## wurtzite GaN (P63mc), Ni(i) defect, spin-polarized, total moment 1 μB at charge state +1 and 0 μB at charge state 0
HISS results
mass-weighted displacement ΔQ between the charge states (+1/0): 4.49 amu^½ Å
largest displacement of an atom between the charge states (+1/0): 0.46 Å